DFT (r2SCAN) run on MgHf2Co2 in P4/mbm finished: magnetic moment = 0.00 μB per atom
DFT (r2SCAN) run on Na3Ca2US6 in C2/m finished: magnetic moment = 0.00 μB per atom
DFT (r2SCAN) run on CoAuGe2 in R-3m finished: magnetic moment = 0.00 μB per atom
r2SCAN+U+rVV10 run on NaFe3Br9 in Cc finished: magnetic moment = 0.00 μB per atom
r2SCAN+U run on Cu2NiTeO6 in I212121 finished: magnetic moment = 0.10 μB per atom
r2SCAN+U run on KNaMnO2 in Cccm finished: magnetic moment = 0.00 μB per atom
DFT (r2SCAN) run on Sr2CaTaO6 in P21/c finished: magnetic moment = 0.10 μB per atom
r2SCAN+U run on MnSn2NbO8 in Cmmm finished: magnetic moment = 0.00 μB per atom
DFT (r2SCAN) run on LaCeN2 in R-3m finished: magnetic moment = 0.00 μB per atom
DFT (r2SCAN) run on Sr8TlIn2 in C2/m finished: magnetic moment = 0.09 μB per atom
DFT (r2SCAN) run on Rb2NpF8 in I4/mmm finished: magnetic moment = 0.09 μB per atom
DFT (r2SCAN) run on Mg5Ti in Pmma finished: magnetic moment = 0.00 μB per atom
DFT (r2SCAN) run on AgMgF6 in P-1 finished: magnetic moment = 0.00 μB per atom
r2SCAN+rVV10 run on ReH6Cl12 in P-1 finished: magnetic moment = 0.05 μB per atom
DFT (r2SCAN) run on Sc4TiCo5 in P4/mmm finished: magnetic moment = 0.17 μB per atom
DFT (r2SCAN) run on Y4Mg3 in I4/mmm finished: magnetic moment = 0.37 μB per atom